[HSE] hP12-WB2, Y_W, 25% Y doping: density of electronic states g(E) within roughly 0.4 eV on either side of the Fermi level = 0.213 states/eV per atom
[GGA-PBEsol] platinum telluride (PtTe) (#194), Li_Pt, substitution level 1/16: density of electronic states g(E) within roughly 0.4 eV on either side of the Fermi level = 0.523 states/eV per atom
[v2-sregTM] Si7C5Ge2 (#119): density of electronic states g(E) within roughly 0.4 eV on either side of the Fermi level = 0.183 states/eV per atom
[GGA-PBEsol] Heusler MnFe2Si, Ru_Fe, substitution level 1/16: density of electronic states g(E) within roughly 0.4 eV on either side of the Fermi level = 0.795 states/eV per atom, spin polarisation in the vicinity of the Fermi level = 83.30 %, total magnetization of the cell = 24.01 μB, highest spin moment of any atom = 2.420 μB
[r²SCAN] Nb2FePd intermetallic (#123): density of electronic states g(E) within roughly 0.4 eV on either side of the Fermi level = 0.865 states/eV per atom
[r²SCAN] W2Re2SSe7 (#1), neutral F_i, supercell of 24 atoms: density of electronic states g(E) within roughly 0.4 eV on either side of the Fermi level = 0.298 states/eV per atom
[GFN1-xTB (tight binding)] SnGe11 (Pm), Al substituting for Ge (site 1 of 11), 1 in 44: density of electronic states g(E) within roughly 0.4 eV on either side of the Fermi level = 0.136 states/eV per atom
[GGA-PBEsol] ordered Sn0.2Ge0.6Si0.2 (#160), Sb_Sn (site 1 of 2), substitution level 1/6 (remark: doubtful: it relaxed to a cell whose proportions differ from the given one's by over 8%): density of electronic states g(E) within roughly 0.4 eV on either side of the Fermi level = 0.201 states/eV per atom
[r²SCAN] Sc4Ir2Pt intermetallic (#166), neutral Vac_Sc (13-fold site), supercell of 28 atoms: density of electronic states g(E) within roughly 0.4 eV on either side of the Fermi level = 0.513 states/eV per atom
[r²SCAN] niobium tungsten molybdenum selenide (Nb2WMoSe8) (#156), neutral Vac_Se (site 7 of 8), supercell of 36 atoms: density of electronic states g(E) within roughly 0.4 eV on either side of the Fermi level = 0.357 states/eV per atom
[HSE] NiAs-type TiSe (P63/mmc), Ge substituting for Ti, 1 in 18: density of electronic states g(E) within roughly 0.4 eV on either side of the Fermi level = 0.485 states/eV per atom
[r²SCAN+rVV10] W3VS5Se3 (#6), neutral W_Se (site 3 of 3), supercell of 24 atoms: density of electronic states g(E) within roughly 0.4 eV on either side of the Fermi level = 0.068 states/eV per atom
[HSE] HfTa4C5 (I4/m), S substituting for C (next to 2 Hf and 4 Ta), 1 in 15: density of electronic states g(E) within roughly 0.4 eV on either side of the Fermi level = 0.272 states/eV per atom
[GGA-PBEsol] MnCo2Sn (Fm-3m), Pb substituting for Mn, 1 in 8: density of electronic states g(E) within roughly 0.4 eV on either side of the Fermi level = 0.456 states/eV per atom, spin polarisation in the vicinity of the Fermi level = 36.65 %, total magnetization of the cell = 37.12 μB, highest spin moment of any atom = 3.253 μB
[HSE06+D3(BJ)] NbSn3S7Se (#156): density of electronic states g(E) within roughly 0.4 eV on either side of the Fermi level = 0.147 states/eV per atom
[r²SCAN] lutetium cobalt boride (LuCo3B2) (#191): density of electronic states g(E) within roughly 0.4 eV on either side of the Fermi level = 0.566 states/eV per atom